Within r2SCAN+SOC, Au substituting for Pd (site 2 of 3) in Ba2Pd4ZnAs3 (P-4m2) (1 in 16) (remark: doubtful: it includes the strain energy of another functional's geometry) is found to have an energy of substitution of 0.41 eV.
The (110) surface plane of Ba4CaAg (P4/mmm) (5.8 Å film) was studied in HSE06 (remark: doubtful: it includes the strain energy of another functional's geometry), where its specific surface energy equals 0.30 J/m².
Within r2SCAN, neutral antisite Ga on the Ni sublattice (Ga_{Ni}) in inverse Heusler Fe2NiGa (32-atom cell, from the pure elements) (remark: doubtful: it includes the strain energy of another functional's geometry) is found to have a formation energy of 1.05 eV.
Ga2S2Te (Cc) was studied in HSE06, where its computed lowest direct band-gap energy E_dir equals 2.676 eV.
Within LDA, an Ag atom occupying a Co lattice site (Ag_{Co}) in full-Heusler Co2FeAl (12.5% Ag) is found to have an average DOS within approximately ±0.4 eV of the Fermi level of 0.827 states/eV per atom, a M_tot per cell of 18.83 μB and a maximum spin magnetic moment on a single atom of 2.627 μB.
A Mg atom occupying an In lattice site (Mg_{In}) (6-fold site) in In7Sn3 (P63mc) (1 in 28) was studied in PBEsol (remark: doubtful: the cells may differ in a second way, such as a distortion that only some of them made, so their differences needn't come from the stated change), where its average distance from the dopant site to its 6 nearest neighbors equals 3.109 Å.
The (11-20) surface of CaSnO3 (R-3) (11.0 Å film) was studied in r2SCAN, where its specific surface energy equals 1.31 J/m².
PtAgF6 (R-3) was studied in r2SCAN+SOC, where its average DOS within approximately ±0.4 eV of the Fermi level equals 0.674 states/eV per atom.
Within r2SCAN, a neutral N interstitial in HfNb2VN4 (P3m1) (32-atom cell, from the pure elements) is found to have a formation energy of 4.48 eV.
Within LDA, MgHg2Se3 (Imm2) is found to have a computed band gap of 0.00 eV.
Within HSE06, an O atom occupying a N lattice site (O_{N}) in η-Ti3N2 (R-3m) (1 in 14) (remark: doubtful: it includes the strain energy of another functional's geometry) is found to have an energy of substitution of -1.25 eV.
Within SG4, La3Al3Ga (Imm2) is found to have an average DOS within approximately ±0.4 eV of the Fermi level of 1.012 states/eV per atom and an energy relative to the composition-weighted average of La3Ga4 and La3Al4 in their Immm forms of -2.495 meV per atom.